Simulation summary

At the DFT-PBEsol level, the band of the bend of CH bonded to two C (mixed with the rock of CH3 bonded to O; the 2nd highest in wavenumber of 8 such; 2 modes per cell) at the reacting site after the step O-H* + SiPh(OMe)3 → O-SiPh(OMe)2* + MeOH on α-cristobalite SiO$_{2}$(101) with a single-silanol density of 4.9 nm⁻² (cell area 1.6 nm²) (remark: such values missed their lab check in r2SCAN+rVV10; another conformer than in r2SCAN+rVV10; the product may have lower forms) shows a harmonic band position averaged over modes with intensities as weights of 1161 1/cm.
At the DFT-PBEsol level, the band of the rock of SiH3 bonded to C (mixed with the bend of SiH bonded to C and two Si; the higher in wavenumber of 2 such; one mode per cell) at the reacting site after the step SiH4(g) → SiH3* + H* (at the two atoms of one dimer (bare Si and bare C)) on clean Si(001)-(2×1) surface (cell area 2.4 nm²) (remark: another conformer than in r2SCAN+rVV10; the product may have lower forms) shows a wave number (harmonic) of 657 1/cm.
According to DFT-PBEsol, the band of the symmetric Ru-O stretch of O bonded to C and two Ru (mixed with the skeletal bend at Ru bonded to O and 9 Ru; one mode per cell) at the reacting site after the step OMe* → H2C=O* + H* (earlier: OMe is adsorbed alone) on pristine Ru(0001) (cell area 1.0 nm²) (remark: such values missed their lab check in r2SCAN+rVV10; the product may have lower forms) has a wave number (harmonic) of 431 1/cm.
According to rev-vdW-DF2, the band of the skeletal bend at C bonded to two C, Mo and N (mixed with the skeletal bend at CH bonded to two C and two Mo; the 2nd highest in wavenumber of 3 such; one mode per cell) at the reacting site after the step aniline → NHPh* + H* (aniline dissociates at a bond to H) on pristine Mo(110) (cell area 1.1 nm²) (remark: such values missed their lab check in r2SCAN+rVV10; the product may have lower forms) has a wave number (harmonic) of 567 1/cm.
According to r²SCAN+rVV10, the band of the antisymmetric N-H stretch of weakly hydrogen-bonded NH2 bonded to two Hf (one mode per cell) at the reacting site after the step N-H* + MoO2Cl2 → N-MoO2Cl* + HCl on aminated monoclinic HfO$_{2}$(001) with surface densities of 3.8 bridging NH$_{2}$/nm² and 3.8 bridging OH/nm² (cell area 1.1 nm²) (remark: such values missed their lab check in r2SCAN+rVV10; the product may have lower forms) has a wave number (harmonic) of 3522 1/cm and a harmonic vibrational frequency upon H-to-D isotopic substitution of 2589 1/cm.
At the r²SCAN+rVV10 level, the band of the Zn-O stretch of O bonded to Ga, In and Zn (mixed with the In-O stretch of O bonded to Ga, In and Zn; skeletal bend at Ga bonded to five O; one mode per cell) at the reacting site after the step O-H* + ZnEt2 → O-ZnEt* + C2H6 on a-InGaZnO$_{4}$ (6.9 OH/nm²) (cell area 1.2 nm²) (remark: such values missed their lab check in r2SCAN+rVV10; one small patch, and a learned potential made the glass; noisy force constants; the product may have lower forms) shows a wave number (harmonic) of 699 1/cm and a harmonic vibrational frequency upon H-to-D isotopic substitution of 697 1/cm.